Computed values

InF3 (R-3c), -3% biaxial strain in the (0001) plane, other dimensions held by DFT-r2SCAN → me* 0.49 m_0
KMnVF6 (P312, no. 149) by rev-vdW-DF2+U → magnetization M 0.78 μ_B/atom
Nb5Se2 (I4/mmm, no. 139) by DFT (LDA) (remark: doubtful: it includes the strain energy of another functional's geometry) → E_f -0.45 eV per atom
CoNi2Pd2 (I4/mmm) by DFT-PBEsol → volume 12.1 A^3/atom
VCu8 (I4/mmm, no. 139), uniaxially strained by +1.5% along [001] by DFT-PBEsol (remark: not the ground state) → magnetization M 0.26 μ_B/atom
ordered InP0.5Sb0.5 (P-4m2, no. 115) by r2SCAN+SOC → N(E) within ~0.2 eV of EF 0.367 states/eV per atom, average Fermi velocity 10.10 10⁵ m/s
beta-AgLi (Pm-3m, no. 221), in the unit cell of AgZn by AM05 (remark: without LO-TO splitting) → highest optical phonon frequency at Γ 339 cm-1
ordered Mg0.8Zn0.2Te (R3m, no. 160) by DFT-PBEsol → directional harmonic mean hole mass ⟨1/mh*⟩⁻¹ 0.354 m_0, Voigt–Reuss–Hill shear modulus 13.09 GPa, Young's modulus E in the Hill approximation 35.27 GPa, elastic constant C11 59.09 GPa, elastic constant C12 28.88 GPa
B2S2O9 (C2), +1.5% biaxial strain in the (001) plane by r2SCAN+D3(BJ) → me* 0.64 m_0
ZrCoZn5 (P4/mmm, no. 123), under biaxial strain of -1.6% in the (001) plane by DFT-r2SCAN → cell parameter a 4.115 angstrom, c 6.390 angstrom, density 7.321 g cm⁻³, average distance from each atom to its closest neighbor 2.533 angstrom, smallest first-neighbour distance of cobalt 2.421 angstrom, longest center-to-vertex distance in the Co coordination polyhedron 2.421 angstrom
Zr8W (I4/mmm, no. 139) by MACE-MPA-0 (machine-learned potential) → E_f 0.09 eV per atom
Sr2LuInTe4 (P2/m, no. 10), at 3 GPa by v2-sregTM → reflectance at 589 nm 31.56 %, refractive index at 589 nm 3.351, imaginary part of the refractive index at 589 nm 0.809, refractive index at 193 nm 1.230, imaginary part of the refractive index at 193 nm 2.158